DFT results

HfB2 [P6/mmm, hexagonal], bound H–vacancy pair, with the vacancy on the B site,, nearest neighbors of H: 1 B; r2SCAN meta-GGA; d_min(H-B): 1.26 angstrom; H offset from the closest perfect-lattice B position (a vacancy): 0.66 angstrom